orthorhombic Ag$_{2}$AuPt (space group Pmm2, no. 25), zinc atom occupying a silver lattice site (next to 6 Ag, 4 Au and 2 Pt), 1-in-16 replacement / DFT (PBEsol) / density of states within about 0.4 eV of the Fermi level: 0.375 states/eV per atom
trigonal NiCo$_{7}$Ru$_{4}$ (space group P3m1, no. 156), platinum atom occupying a ruthenium lattice site (site 4 of 4), doped with 8.33% platinum / optB86b-vdW / density of states within about 0.4 eV of the Fermi level: 1.197 states/eV per atom / spin polarisation near the Fermi level: -18.25 % / net spin moment of the cell: 28.27 μB / largest spin moment on one atom: 1.659 μB
tetragonal SnSTe (space group I4$_{1}$md, no. 109), neutral tellurium antisite on the tin site, 24-atom supercell / LAK / density of states within about 0.4 eV of the Fermi level: 0.228 states/eV per atom
orthorhombic MoNbSSe$_{3}$ (space group Pmm2, no. 25), arsenic atom occupying a sulfur lattice site, 1-in-4 replacement / MS0 / density of states within about 0.4 eV of the Fermi level: 0.494 states/eV per atom
tetragonal Sn$_{2}$Zn$_{2}$Ca (space group P4/nmm, no. 129), neutral tin antisite on the calcium site, 30-atom supercell / DFT (LDA) / density of states within about 0.4 eV of the Fermi level: 0.278 states/eV per atom
2H-TaS2 (space group P63/mmc), Ge substituting for S, 1 in 16 / vdW-DF3-opt1 / density of states within about 0.4 eV of the Fermi level: 0.635 states/eV per atom
CePd2Al3 (space group P6/mmm) / DFT (PBEsol) (remark: doubtful) / density of states within about 0.4 eV of the Fermi level: 1.690 states/eV per atom
monoclinic Ni$_{5}$Pt$_{2}$Co$_{2}$Mn$_{3}$ (space group Pm, no. 6), neutral cobalt antisite on the manganese site (next to 4 Co, 4 Ni and 4 Pt), 24-atom supercell / r2SCAN+rVV10 / density of states within about 0.4 eV of the Fermi level: 0.636 states/eV per atom / spin polarisation near the Fermi level: -47.95 % / net spin moment of the cell: 37.38 μB / largest spin moment on one atom: 3.784 μB
VF3 (space group Pm-3m), neutral F interstitial, 32-atom cell / r2SCAN+rVV10 (remark: doubtful: the cell isn't fully relaxed) / density of states within about 0.4 eV of the Fermi level: 0.703 states/eV per atom / spin polarisation near the Fermi level: 95.98 % / net spin moment of the cell: 15 μB / largest spin moment on one atom: 1.586 μB
cubic InNi$_{3}$ (space group Pm-3m, no. 221), tin atom occupying an indium lattice site, 1-in-8 replacement / r2SCAN-L / density of states within about 0.4 eV of the Fermi level: 0.902 states/eV per atom / spin polarisation near the Fermi level: -33.79 % / net spin moment of the cell: 5.474 μB / largest spin moment on one atom: 0.268 μB
A15 V3Ge (space group Pm-3n) / rev-vdW-DF2 / density of states within about 0.4 eV of the Fermi level: 1.289 states/eV per atom
trigonal Ge$_{3}$Si$_{2}$C (space group P3m1, no. 156) / r2SCAN+rVV10 / density of states within about 0.4 eV of the Fermi level: 0.096 states/eV per atom
tetragonal FeBe$_{12}$ (space group I4/mmm, no. 139), copper atom occupying an iron lattice site, 1-in-4 replacement / mTASK / density of states within about 0.4 eV of the Fermi level: 0.140 states/eV per atom
trigonal NbTi$_{5}$C$_{3}$N$_{3}$ (space group P3m1, no. 156), phosphorus atom occupying a nitrogen lattice site (site 3 of 3), 1-in-12 replacement / r2SCAN+D3(BJ)-ATM / density of states within about 0.4 eV of the Fermi level: 0.331 states/eV per atom
tetragonal Zn$_{2}$AgHf$_{2}$ (space group P4/mbm, no. 127), neutral hafnium vacancy defect, 30-atom supercell / hybrid DFT (HSE06) / density of states within about 0.4 eV of the Fermi level: 0.522 states/eV per atom
tetragonal Co$_{14}$FeGe (space group P4/mmm, no. 123) / DFT (r2SCAN) / density of states within about 0.4 eV of the Fermi level: 0.785 states/eV per atom / spin polarisation near the Fermi level: -65.80 % / largest spin moment on one atom: 2.812 μB
trigonal Mo$_{3}$TiS$_{7}$Te (space group P3m1, no. 156), tantalum atom occupying a molybdenum lattice site (site 3 of 3), 1-in-9 replacement / rVV10 / density of states within about 0.4 eV of the Fermi level: 0.329 states/eV per atom / spin polarisation near the Fermi level: 15.30 % / net spin moment of the cell: 1.78 μB / largest spin moment on one atom: 0.397 μB
cubic InCuCoSc (space group F-43m, no. 216), neutral copper antisite on the scandium site, 32-atom supercell / BEEF-vdW / density of states within about 0.4 eV of the Fermi level: 0.710 states/eV per atom / spin polarisation near the Fermi level: -13.63 % / net spin moment of the cell: 3.692 μB / largest spin moment on one atom: 0.623 μB
trigonal Mn$_{2}$Cu$_{2}$Ca$_{3}$Sb$_{4}$ (space group P-3m1, no. 164) / BLYP / density of states within about 0.4 eV of the Fermi level: 0.351 states/eV per atom / largest spin moment on one atom: 3.944 μB
tetragonal Ti$_{6}$ZrN$_{7}$ (space group I4/mmm, no. 139), carbon atom occupying a nitrogen lattice site (site 1 of 4), doped with 14.3% carbon / r2SCAN+SOC / density of states within about 0.4 eV of the Fermi level: 0.375 states/eV per atom
orthorhombic RhHfSi (space group Pnma, no. 62) / vdW-DF-cx / density of states within about 0.4 eV of the Fermi level: 0.611 states/eV per atom
Ba3Sr3AgZn2 (space group P31m), Ga substituting for Zn, 1 in 6 / DFT (r2SCAN) / density of states within about 0.4 eV of the Fermi level: 1.140 states/eV per atom
monoclinic Y$_{6}$AsSb$_{5}$ (space group C2/m, no. 12), neutral yttrium antisite on the antimony site (site 2 of 3), 36-atom supercell / DFT (LDA) / density of states within about 0.4 eV of the Fermi level: 0.350 states/eV per atom
orthorhombic Al$_{5}$CuTi$_{6}$ (space group Cmmm, no. 65), neutral titanium antisite on the aluminum site (site 2 of 3), 36-atom supercell / DFT (LDA) / density of states within about 0.4 eV of the Fermi level: 0.990 states/eV per atom
tetragonal CaSr$_{11}$ (space group P4/mmm, no. 123), neutral strontium self-interstitial, 24-atom supercell / DFT (r2SCAN) / density of states within about 0.4 eV of the Fermi level: 1.208 states/eV per atom
tetragonal La$_{5}$GeSe$_{4}$ (space group I4/m, no. 87), neutral lanthanum vacancy defect (next to 2 Ge and 4 Se), 30-atom supercell / DFT (PBEsol) / density of states within about 0.4 eV of the Fermi level: 0.437 states/eV per atom
orthorhombic Pd$_{2}$Ca$_{2}$Si (space group Fdd2, no. 43) / DFT (PBEsol) / density of states within about 0.4 eV of the Fermi level: 0.414 states/eV per atom
δ′-Ti$_{2}$N, aluminum atom occupying a titanium lattice site, doped with 12.5% aluminum / DFT (r2SCAN) / density of states within about 0.4 eV of the Fermi level: 0.458 states/eV per atom
cubic InPt$_{7}$ (space group Fm-3m, no. 225) / DFT (PBEsol) / density of states within about 0.4 eV of the Fermi level: 1.146 states/eV per atom
hexagonal Au$_{4}$PdSr (space group P-6m2, no. 187) / DFT (PBEsol) (remark: doubtful) / density of states within about 0.4 eV of the Fermi level: 0.257 states/eV per atom
HfTiAsP (space group P-6m2) / DFT (PBEsol) / density of states within about 0.4 eV of the Fermi level: 0.328 states/eV per atom
Au5In (space group R32), Al substituting for In, 1 in 4 / hybrid DFT (HSE06) (remark: doubtful) / density of states within about 0.4 eV of the Fermi level: 0.249 states/eV per atom